First-principles data

ClHOSn (space group Pmm2), in the TiOHCl lattice
functional: PBE
mean distance to the nearest neighbour: 1.606 Å
mean distance from the Sn site to its 6 nearest neighbours: 2.478 Å